Calculated properties

We ran r²SCAN on CaHfIrO6 (space group P-31c) and found that its in-plane (ab) electron effective mass is 3.2 m₀ and its me* along c is 7.0 m₀. When KCu2TaS4 (space group Ama2) is calculated with r²SCAN, the effective mass of electrons along the crystallographic a axis is 1.0 m₀, the me* along c is 2.1 m₀ and the electron effective mass along the b axis is 36 m₀. We ran r²SCAN on Eu7Cl2F12 (space group P-6) and found that its in-plane (ab) electron effective mass is 0.67 m₀ and its me* along c is 0.52 m₀. We ran r²SCAN on CaCuScSeS2 (space group Cmcm) and found that its effective mass of electrons along the crystallographic a axis is 0.46 m₀, its me* along c is 1.7 m₀ and its electron effective mass along the b axis is 2.5 m₀. We ran r2SCAN+rVV10 on C13H16O2 (space group P2_1) and found that its electron effective mass at 9° from [10−1] is 6.9 m₀ and its electron effective mass at 7° from [101] is 10 m₀. When FeMoSbO6 (space group P4_2nm) is calculated with r2SCAN+U, the in-plane (ab) electron effective mass is 4.4 m₀ and the me* along c is 45 m₀. When SrZnZr2N4 (space group Cmcm) is calculated with r²SCAN, the effective mass of electrons along the crystallographic a axis is 0.32 m₀, the electron effective mass along the b axis is 0.77 m₀ and the me* along c is 1.4 m₀. We ran r2SCAN+U+rVV10 on Cs2PbCrCl6 (space group I4/m) and found that its in-plane (ab) electron effective mass is 4.1 m₀. When Ba4PbS5 (space group I4) is calculated with r2SCAN+rVV10, the in-plane (ab) electron effective mass is 0.48 m₀ and the me* along c is 0.52 m₀. When PdB2O4 (space group I-42d) is calculated with r²SCAN, the in-plane (ab) electron effective mass is 0.96 m₀ and the me* along c is 4.4 m₀. When ordered MgTe0.8S0.2 (space group P3m1) is calculated with r2SCAN+rVV10, the in-plane (ab) electron effective mass is 0.33 m₀ and the me* along c is 6.9 m₀. We ran r²SCAN on CsTcF5 (space group Imma) and found that its effective mass of electrons along the crystallographic a axis is 0.42 m₀, its me* along c is 32 m₀ and its electron effective mass along the b axis is 43 m₀. We ran r²SCAN on Sr2ZrTiO6 (space group I4/m) and found that its in-plane (ab) electron effective mass is 1.1 m₀ and its me* along c is 0.57 m₀. We ran r²SCAN on RbCoRhSe3 (space group P2_1/m) and found that its electron effective mass at 4° from [101] is 1.4 m₀, its electron effective mass along the b axis is 7.0 m₀ and its electron effective mass at 4° from [10−1] is 16 m₀. When Zr3SiO8 (space group I-42m) is calculated with r²SCAN, the in-plane (ab) electron effective mass is 1.6 m₀ and the me* along c is 5.5 m₀. When potassium tin tribromide (space group Cmcm) is calculated with r2SCAN+rVV10, the effective mass of electrons along the crystallographic a axis is 0.35 m₀, the me* along c is 0.45 m₀ and the electron effective mass along the b axis is 1.8 m₀.